At the HSE06+D3(BJ) level, HfPt2Se8V in P2/m (antiferromagnetic order between adjacent (010) planes) shows a density of states within about 0.4 eV of the Fermi level of 0.289 states/eV per atom and a largest spin moment on one atom of 1.854 μB. According to r²SCAN+D3(BJ), Hf2Sn3Te10 in P-3m1 (+1% biaxial strain parallel to (0001)) has a density of states within about 0.4 eV of the Fermi level of 0.294 states/eV per atom, an energy relative to the unstrained cell of 1.704 meV/atom and a mean in-plane stress, positive in tension of 0.790 GPa. According to r²SCAN+D3(BJ), MoNbS8W2 in Pmm2 (+3.6% shear, axes [001] and [100]) has a density of states within about 0.4 eV of the Fermi level of 0.266 states/eV per atom, an energy relative to the unstrained cell of 6.299 meV/atom and a shear stress of 3.096 GPa. According to DFT (PBEsol), Fe8Si in I4/mmm (spin polarization neglected) has a density of states within about 0.4 eV of the Fermi level of 1.486 states/eV per atom and an energy relative to the ferromagnetic start of 4.93 meV per Fe atom. According to rev-vdW-DF2, Ga3B5N6Sb2 in Pm (on the lattice of Al3B5N6Sb2) (remark: doubtful: a control may not isolate what it is meant to, or may not be quite as described) has a density of states within about 0.4 eV of the Fermi level of 0.144 states/eV per atom. At the r²SCAN+D3(BJ) level, S4Se2VW2 in P3m1 (spin polarization neglected) shows a density of states within about 0.4 eV of the Fermi level of 0.261 states/eV per atom. At the PBEsol+SOC level, Fe3N2 in I4/mmm (ferromagnetic order) shows a density of states within about 0.4 eV of the Fermi level of 0.946 states/eV per atom, a largest spin moment on one atom of 2.423 μB and a largest orbital moment on one atom, in size of 0.070 μB. According to r²SCAN+rVV10, Hf3Se7Te3Ti2 in P3m1 (lattice fixed to that of Hf3Zr2Se7Te3) has a density of states within about 0.4 eV of the Fermi level of 0.323 states/eV per atom. At the HSE06 hybrid DFT level, MnPd8 in I4/mmm (spin polarization neglected) shows a density of states within about 0.4 eV of the Fermi level of 0.768 states/eV per atom. At the HSE06 hybrid DFT level, C4MoSi3 in Pmm2 (ordered variant in Pmm2) shows a density of states within about 0.4 eV of the Fermi level of 0.162 states/eV per atom. At the DFT-LDA level, I5V in P-1 (pressurized to 6 GPa) shows a density of states within about 0.4 eV of the Fermi level of 0.708 states/eV per atom, a spin polarisation near the Fermi level of 37.05 % and a largest spin moment on one atom of 0.732 μB. At the HSE06 hybrid DFT level, SiTe2 in Pa-3 shows a density of states within about 0.4 eV of the Fermi level of 0.469 states/eV per atom.